Compound; Space group; Case; Theory; Result
AuY₂CsO₄; P-3m1, trigonal; -; r²SCAN; magnetic moment 0.00 Bohr magnetons per atom
Tc₂MoV₆; P-3m1, trigonal; -; r²SCAN; magnetic moment 0.00 Bohr magnetons per atom
CuNa₂P; Cmcm, orthorhombic; -; r²SCAN; "density ρ 3.01 g cm⁻³; energy above the convex hull of competing phases -37 meV atom⁻¹; E_coh 2.83 eV per atom"
LiCu5As2S8; Pm; -; HSE06; calculated band gap 1.15 eV
PtSiS; Pbca, orthorhombic; -; r2SCAN+rVV10; "shear modulus of elasticity 84 GPa; tensile modulus 213 GPa"
AlLiCs₂As₂; Cmce, orthorhombic; (010) slab; r2SCAN+rVV10; ionization potential 1.39 eV
WTi₁₅Sc₄N₂₀; P4/m, tetragonal; compare: mixture; LDA; "DFT-LDA atomic volume 9.41 Å^3/atom; LDA formation energy -2.082 eV per atom"
W₄V₅S; Cmcm, orthorhombic; -; r²SCAN; "shear modulus of elasticity 113 GPa; tensile modulus 295 GPa"
Li3CuGa2Al2Ge8N16; Pm; (12-1) surface; r²SCAN; surface energy σ 1.92 J m⁻²
LaZr3N4; Pm-3m; -; r²SCAN; "density ρ 7.14 g cm⁻³; energy above the convex hull of competing phases 274 meV atom⁻¹; E_coh 6.60 eV per atom; N(E_F) 0.31 per eV per atom"
RuCrB₈; P2₁/c, monoclinic; -; r²SCAN; atomic volume 7.8 Å^3/atom
Ga₂Mg₃BaGe₂O₁₀Cl₂; P-1, triclinic; -; r²SCAN; incompressibility 82 GPa